1. cubic Y2O3 (Ia-3), Hf on Y's site next to N on O's site, charge 0, on the Y site with 6 O at 2.25 to 2.33 Å: DFT-r2SCAN (remark: such values missed their lab check) initial-state O 1s core-level shift ΔE_B with respect to the perfect crystal for the atom at 3.7 Å from the defect centre -0.09 eV
2. monoclinic HfO₂, substitutional barium impurity at the hafnium site next to fluorine in an interstitial position, O site (3 × Hf, 2.04–2.14 Å), q = -3: DFT-r2SCAN (remark: such values missed their lab check) initial-state O 1s core-level shift ΔE_B with respect to the perfect crystal for the atom at 1.3 Å from the defect centre -1.70 eV, initial-state O 1s core-level shift ΔE_B with respect to the perfect crystal for the atom at 2.7 Å from the defect centre -1.09 eV, initial-state O 1s core-level binding-energy shift relative to the perfect crystal (single atom 2.9 Å from the defect center, lower value of the 2 inequivalent sites at that distance) -0.69 eV, initial-state O 1s core-level shift (CLS, binding-energy scale) from pristine bulk for one atom in the shell 2.9 Å from the defect center, higher in value of the shell's 2 site classes -0.60 eV, initial-state O 1s core-level binding-energy shift relative to the perfect crystal (single atom 3.0 Å from the defect center, lower value of the 2 inequivalent sites at that distance) -1.26 eV, initial-state O 1s core-level shift (CLS, binding-energy scale) from pristine bulk for one atom in the shell 3.0 Å from the defect center, higher in value of the shell's 2 site classes -0.62 eV
3. β-Ga2O3 (C2/m), Be on Ga's site next to Cl on O's site, charge 0, on the Ga site with 4 O at 1.84 to 1.87 Å and the O site with 3 Ga at 1.84 to 1.94 Å: DFT-r2SCAN (remark: such values missed their lab check) initial-state O 1s core-level shift (CLS) in binding energy vs. pristine bulk, mean over 2 atoms 5.0 Å from the defect centre 0.19 eV
4. monoclinic ZrO₂ (P2₁/c), substitutional nitrogen impurity at the oxygen site next to a substitutional niobium impurity at the zirconium site, O site (4 × Zr, 2.15–2.27 Å), q = 0: DFT-r2SCAN (remark: such values missed their lab check) initial-state O 1s core-level shift ΔE_B with respect to the perfect crystal for the atom at 3.2 Å from the defect centre -0.01 eV, initial-state O 1s core-level shift (CLS) in binding energy vs. pristine bulk, mean over 3 atoms 3.4 Å from the defect centre -0.01 eV, initial-state O 1s core-level shift ΔE_B with respect to the perfect crystal for the atom at 3.7 Å from the defect centre 0.00 eV, initial-state O 1s core-level shift ΔE_B with respect to the perfect crystal for the atom at 4.7 Å from the defect centre -0.09 eV